Simulation summary

Calculations on a surface O atom (bonded to 4 La; 1.0 Å below the adsorbate-free surface's top heavy atom) beside reacted acetylacetone (enol) (split into C5H7O2 (on La) and H (on O)) on bare hexagonal La2O3(0001) (coverage 0.83 per nm²) with r2SCAN+rVV10 (remark: other products may be lower) yield a shortest bond length O-La of 2.34 Å and a longest bond length O-La of 2.57 Å.